trigonal Ba₃Hf₂TiO₉(101̄2) slab (space group P3̄m1), half a layer of O termination above Ba₃Hf₂TiO₃, from the bulk band edges / HSE06 hybrid DFT / E_vac − E_VBM 7.0 eV
monoclinic C₇H₃NO₄Pb(100) slab (space group P2₁/c), half a layer of H termination above H, from the bulk band edges / HSE06 hybrid DFT / E_vac − E_VBM 6.0 eV
huebnerite MnWO₄(110) slab, O termination above O, from the bulk band edges / HSE06 hybrid DFT / E_vac − E_VBM 8.0 eV
cubic Ba₂InNbO₆(100) slab (space group Fm3̄m), O termination above 2 Ba, from the bulk band edges / r2SCAN meta-GGA / E_vac − E_VBM 4.2 eV